1. AlN, substitutional Si impurity at the Al site next to a substitutional C impurity at the N site, charge +1, spin 1/2, about Cs symmetry, nucleus: Al with 3 N at 1.86 to 1.87 Å and 1 C at 2.11 Å, 2.11 Å from the atom with the most spin: DD-PBE0 on HSE06 geometries (remark: the isotropic part lacks core polarization) ²⁷Al Fermi contact coupling A$_{iso}$ 17.8 MHz, axial part b of the aluminum-27 hyperfine interaction (A∥ = A$_{iso}$ + 2b) 15.7 MHz
2. sapphire (Al$_2$O$_3$), substitutional Ca impurity at the Al site, charge +1, spin 1, about C1 symmetry, nucleus: Al with 6 O at 1.80 to 2.12 Å, 2.12 Å from the atom with the most spin: r2SCAN on HSE06 geometries (remark: the isotropic part lacks core polarization) ²⁷Al Fermi contact coupling A$_{iso}$ -9.64 MHz, axial part b of the aluminum-27 hyperfine interaction (A∥ = A$_{iso}$ + 2b) 0.18 MHz